Computed values

When Cuᵢ in tetragonal HfGeO₄ (hafnium germanate) (I4₁/a, #88) is calculated with r2SCAN, against HSE06's band edges, the donor ionization energy is 1.45 eV, the acceptor energy level EA measured from the top of the valence band is 4.76 eV and the depth of the deepest CTL from the closest band edge is 2.59 eV.
When K2Ca(SO4)2 (R-3m) is calculated with HSE06 hybrid DFT, the calculated band gap Eg is 7.93 eV.
When monoclinic W₂Tl₂O₇ (P2₁/c, #14) is calculated with r2SCAN+U+rVV10, the atomic volume is 15.0 Å3/atom.
When orthorhombic Gd₃KO₂NI₃ (Fmmm, #69) is calculated with r2SCAN+rVV10, the atomic volume is 26.5 Å3/atom.
When trigonal Pd₃K₄S₂ (P3̄m1, #164) is calculated with r2SCAN meta-GGA, the enthalpy of formation is -0.69 eV per atom.
We ran r2SCAN meta-GGA on Hᵢ in rhombohedral In₃Mg₂₀Ba₆ (R3̄m, #166) and found that its binding energy Eb of one inserted H atom is 0.88 eV, its V(host + one H atom) − V(host) is -11.2 Å3 and its ΔM_tot of the cell on adding one H atom is -1.06 μ_B.
We ran r2SCAN+rVV10 on rhombohedral Sc₂TeSe (R3m, #160) and found that its elongation of the Wulff shape is 1, its equilibrium morphology flatness is 1.02, its surface area fraction of the dominant form on the equilibrium crystal shape is 64 %, its Wulff-shape surface energy Σγ_hkl A_hkl/ΣA_hkl is 0.86 J/m², its formation energy ΔEf for a 5 nm crystallite is -1.438 eV per atom and its equilibrium morphology sphericity is 0.90.
We ran r2SCAN+rVV10 on monoclinic MgLi₄Ge₂Se₇ (Cc, #9) and found that its enthalpy of formation is -0.98 eV per atom.